Computed values

Crystal  Case  Functional  Remark  ⁹¹Zr Fermi contact term A_iso [MHz]
baddeleyite (ZrO2)  C(O)-Si(Zr) complex, charge +3, spin 1/2, on the O site with 3 Zr at a mean 2.09 Å, about C1 symmetry, nucleus: Zr with 7 O at 2.05 to 2.46 Å, 3.21 Å from the atom with the most spin  hybrid DFT (HSE06)  the isotropic part is numerically unsure by about 3 MHz; the isotropic part lacks core polarization  -25.6